DFT results

## In5Te6 (space group R-3m)
r2SCAN+rVV10 results
total magnetic moment per atom: 0.00 μ_B/atom

## CaAlSi4 (space group R-3m, No. 166)
DFT-r2SCAN results
total magnetic moment per atom: 0.00 μ_B/atom

## Y2NiRh (space group Fm-3m, No. 225)
DFT-PBEsol results
total magnetic moment per atom: 0.00 μ_B/atom

## K2Ba2ZrSb2Te2 (space group P21/c, No. 14)
DFT-r2SCAN results
total magnetic moment per atom: 0.00 μ_B/atom

## MgZnSeS (space group P3m1, No. 156)
DFT-HSE06 results
total magnetic moment per atom: 0.00 μ_B/atom

## Lu2Be2CoGaO8 (space group P21/c, No. 14)
DFT-r2SCAN results
total magnetic moment per atom: 0.00 μ_B/atom

## Ga4TiO8 (space group C2/m, No. 12)
DFT-r2SCAN results
total magnetic moment per atom: 0.00 μ_B/atom

## Hf(SeO3)2 (space group R-3)
r2SCAN+rVV10 results
total magnetic moment per atom: 0.00 μ_B/atom

## MgNi3O7 (space group P-1, No. 2)
DFT-r2SCAN results
total magnetic moment per atom: 0.00 μ_B/atom

## SrY3Te4 (space group I4/mmm)
r2SCAN+rVV10 results
total magnetic moment per atom: 0.00 μ_B/atom

## Mg4Al2Te7 (space group P21, No. 4)
DFT-r2SCAN results
total magnetic moment per atom: 0.00 μ_B/atom

## Ca3As2O6 (space group P21/c, No. 14)
DFT-r2SCAN results
total magnetic moment per atom: 0.00 μ_B/atom